Computed values

crystal, symmetry, case, functional, result
MgMnGe, P4/nmm, "double counting: fixed, bands: r2scan, kelvin: 600, wavelength: 5000", "r2SCAN+DMFT at 600 K with a fixed double counting, paramagnetic, from the conductivity under 0.5 eV", plasma energy ħω_p from σ_1(ω) below 0.5 eV in dynamical mean-field theory 2.73 eV
β-silver aluminate, -, -, DFT-r2SCAN, magnetization M 0.00 μB/atom
In₃Ga₃As₂P₄, I-42d, "wavelength: 670, thickness: 2000, diameter: 20, bias: 3, gap: HSE06, bands: semilocal", AMSET (on r2SCAN's bands), μ_n (photodiode) 3269.5 cm² V⁻¹ s⁻¹; photodiode hole mobility μ_h 226.4 cm² V⁻¹ s⁻¹
AlRhO₃, P6₃/mmc, -, DFT-r2SCAN, density ρ 6.04 g cm⁻³; energy above the convex hull of competing phases -18 meV/atom; cohesive energy of the solid 5.63 eV atom⁻¹
AgIn, Cmcm, -, r2SCAN+rVV10, intraband plasma frequency for a-axis polarisation 7.98 eV; unscreened plasma frequency along b 6.85 eV; ω_p (E ∥ c) 7.94 eV; ħω_p (largest principal component) 7.98 eV
CuAu-ordered Ga₀.₅Al₀.₅As, P-4m2, -, DFT-HSE06, theoretical band-gap energy 1.82 eV
LiNi₈O₉, R-3, -, DFT-r2SCAN, formation energy from the elements -1.24 eV atom⁻¹
ordered Mg₀.₂₅Zn₁.₇₅PdO₃, P-4m2, -, DFT-r2SCAN, cell volume per atom 12.1 Å^3/atom